DFT results

At the optB88-vdW level, InAl3N4 (space group Pm, #6) (+2% (010) biaxial strain) shows a computed band gap Eg of 1.9 eV.
Experimentally, SnSe2 (phase not stated) at ambient pressure has a band gap of 1.0 eV (single crystal, indirect, forbidden transitions, optical absorption). At the TPSS level, SnSe2 (space group R-3m, #166) (external pressure of 6 GPa) shows a computed band gap Eg of 0.0 eV.
According to DFT (PBEsol), D022 TaPd3 (space group I4/mmm) (+3.6% uniaxial strain along [100]) has a computed band gap Eg of 0.0 eV.
According to hybrid DFT (HSE06), LaCuP (space group P6_3/mmc, #194) (fixed LaRhP cell) has a computed band gap Eg of 0.0 eV.